{"compound": "Pb2GeF8", "space_group": "C2/m, No. 12", "method": "DFT-r2SCAN", "r2SCAN gap without the coupling [eV]": 5.17}
{"compound": "BiTi4Sb", "space_group": "I4mm, No. 107", "method": "DFT-r2SCAN", "colour CIELAB (L*)": 72, "colour CIELAB (a*)": 4, "colour CIELAB (b*)": 4, "colour CIELAB (C*)": 5}
{"compound": "Ga2MnSe3S", "space_group": "P1, No. 1", "method": "r2SCAN shifted to the HSE06 gap", "refractive index at long wavelengths": 2.46, "electronic permittivity": 6.05, "refractive index at 589 nm": 2.62, "birefringence at long wavelengths": 0.027, "birefringence at 589 nm": 0.032, "Abbe number": 11}
{"compound": "Al8Cu4Lu", "space_group": "I4/mmm, No. 139", "method": "DFT-r2SCAN", "absorption of a small sphere in water (400 to 700 nm) [μm²/μm³]": 8.8, "absorption of a small sphere in water (700 to 1350 nm) [μm²/μm³]": 3.1}
{"compound": "Cu3SrLi4F12", "space_group": "Im-3, No. 204", "method": "DFT-HSE06", "sizes of the largest moments within atomic spheres (Cu) [μB]": 0.81}
{"compound": "Mn5Sb4", "space_group": "P-6m2, No. 187", "method": "DFT-r2SCAN", "plasma frequency [eV]": 3.63, "rms Fermi velocity [×10⁵ m/s]": 4.13, "resistivity times mean free path [×10⁻¹⁶ Ω m²]": 19.6, "lowest plasma frequency [eV]": 3.17, "highest plasma frequency [eV]": 3.83, "resistivity times mean free path along best axis [×10⁻¹⁶ Ω m²]": 17.2}
{"compound": "PtWZr2", "space_group": "P4/mmm, No. 123", "method": "DFT-r2SCAN", "permittivity at 633 nm (ε1)": 4.6, "permittivity at 633 nm (ε2)": 29}
{"compound": "Al2PdIr2MnTi2", "space_group": "P-4m2, No. 115", "method": "DFT-r2SCAN", "states at Fermi level with spin-orbit coupling [per eV per atom]": 0.31}